Calculated properties

1. one Zr atom on suspended single-layer 1H-MoS2 with a pair of neighbouring V_S in the upper face, adatom site after deposition from below: r2SCAN+rVV10 atoms-in-molecules (AIM) charge on Zr 1.40 e, atomic moment of zirconium by Hirshfeld analysis 1.55 Bohr magnetons, total magnetic moment 2 Bohr magnetons, closest Zr–S distance 2.46 Å, closest Zr–Mo distance 3.16 Å
2. hydroxylated (101) surface of α-cristobalite SiO2, 4.9 OH nm⁻², all single silanols, reaction O-Hf(C5H5)(NMe2)2* + H2O → O-Hf(NMe2)2(OH)* + CpH (co-reactant's ligand exchange; following O-H* + HfCp(NMe2)3 → O-Hf(C5H5)(NMe2)2* + HNMe2; the grafted Hf is bonded to one O of the surface), surface cell area 1.63 nm²: r2SCAN+rVV10 Bader charge of reacting Hf (TS) 2.59 e, Bader charge of reacting O (TS) -1.26 e, Bader charge of reacting H (TS) 0.43 e
3. polar orthorhombic HfO2 (space group 29) with cation-site In at 6.25% and compensating O vacancies on 1.56% of the O sublattice, (111) epitaxial film, -2% biaxial strain, alloy modeled by one Hf30In2O63 SQS: LDA (remark: not checked against measurements) ε_r^S (static, mean) 20.1, out-of-plane static dielectric constant at fixed strain 21.3, mean high-frequency relative permittivity 5.13, static relative permittivity ε_r along the long axis a at constant strain 17.8, strain-clamped static dielectric constant ε_bb 21.4, static dielectric tensor component ε_33 at fixed strain, with 3 along the polar axis c 21.1
4. CuCl2(001), reaction Cu* + Cl* + CH3OH(g) → Cu(OCH3)* + HCl(g) at a top Cu atom (originally bonded to 4 Cl), 1.67 nm² cell: rev-vdW-DF2//r2SCAN+rVV10 (remark: not checked against measurements; a lower magnetic state may exist; its electronic state is in doubt) ligand uptake energy (negative = exothermic) 0.25 eV
5. AlN (wurtzite), Mg content 16.7% and Hf content 16.7% of cation sites, unstressed single-domain crystal, disorder represented by a single Al32Mg8Hf8N48 quasirandom cell: LDA (remark: the same calculation in r2SCAN+rVV10 missed its lab check) piezoelectric strain coefficient d33 20.8 pm/V, piezoelectric strain coefficient d31 -7.5 pm/V, piezoelectric strain coefficient d15 -3.3 pm/V, d33,f piezo coefficient of a clamped thin film (c-axis direction) 11.94 pm/V
6. monoclinic hafnium oxide [P21/c, #14], Co atom occupying a Hf lattice site, charge +2, spin 3/2, about C1 symmetry, nucleus: Co with 6 O at 1.84 to 1.97 Å, part of the defect and with the most spin: r2SCAN on HSE06 geometries (remark: a lower, rearranged state exists; the ground state is unsure) N↑ − N↓ in the atom's Voronoi cell 0.975 electrons
7. the reaction CH3C(C)(CH3)NH2* → CH3C(C)CH3* + NH2* on Ni(111): harmonic transition-state theory on rev-vdW-DF2 (remark: this method missed its lab check on barriers) decadic logarithm of the forward rate coefficient in s⁻¹ at 200 °C 3.0, decadic logarithm of the forward rate coefficient in s⁻¹ at 300 °C 4.9, decadic logarithm of the forward rate coefficient in s⁻¹ at 400 °C 6.2, log10 of the reverse rate constant in s⁻¹ at 300 °C, per site at unit coverages 1.5
8. polar orthorhombic Hf0.5Zr0.5O2 (space group 29) with cation-site Tb at 12.5% and compensating O vacancies on 3.12% of the O sublattice, cell and ions relaxed to zero stress, single Hf14Zr14Tb4O62 SQS cell, single-domain state, 1 along the long axis, 3 along P measured from the fluorite phase: r2SCAN+rVV10 (remark: not checked against measurements) C44 74 GPa, C55 62 GPa, C66 99 GPa
9. non-crystalline Ga-Zn oxide of metal composition Ga:Zn = 2:1, O atom (neighbours Ga at 1.85 Å (which has 4 O), Ga at 1.87 Å (3 O), Zn at 2.17 Å (6 O); 2.92 Å from the defect) at an O vacancy (charge 0; the missing O was bonded to 2 Ga and 1 Zn; nearest metals Ga at 1.5 Å, Ga at 1.7 Å, Zn at 2.2 Å, Ga at 3.2 Å and Ga at 3.3 Å): LAK on r2SCAN geometries (remark: such values missed their lab check; a learned potential made the glass) C_Q(¹⁷O) -3.54 MHz, EFG asymmetry parameter η 0.64
10. reaction Ni(dmap)* + H* → Ni* + Hdmap* on Ni/Si-terminated NiSi(111), Hdmap: 1-dimethylamino-2-propanol, dmap: 1-dimethylamino-2-propoxide: harmonic transition-state theory on optB88-vdW//rev-vdW-DF2 (remark: the same calculation in rev-vdW-DF2 missed its lab check on barriers; the saddle is only one stage's, and another may be higher; a much lower path may exist; DFT didn't follow the whole path) log10 of the forward rate constant in site⁻¹ s⁻¹ at 200 °C and unit coverages -12.4, log10 of the forward rate constant in site⁻¹ s⁻¹ at 300 °C and unit coverages -7.8, log10 of the forward rate constant in site⁻¹ s⁻¹ at 400 °C and unit coverages -4.6, log10 of the reverse rate constant in s⁻¹ at 300 °C, per site at unit coverages 7.9
11. P21/c Hf0.5Zr0.5O2 with 6.25% of the cations replaced by Ge, polar-phase (111) in-plane lattice, ε_∥ = -1%, this phase in its lowest-energy epitaxial orientation, single quasirandom Hf15Zr15Ge2O64 supercell: HSE06 on r2SCAN+rVV10 geometries (remark: not checked against measurements; the monoclinic phase is strongly distorted) theoretical VBM–CBM gap (counting any defect levels) 5.66 eV
12. antipolar orthorhombic (Pbca) ZrO2 doped with 6.25 cat.% Sc, charge-compensated by oxygen vacancies on 1.56% of the O sites, polar-phase (001) in-plane lattice, ε_∥ = -2%, this phase in its lowest-energy epitaxial orientation, single quasirandom Zr30Sc2O63 supercell: r2SCAN+rVV10 volume/cation 33.64 Å3, mean in-plane stress (tensile positive) -0.2 GPa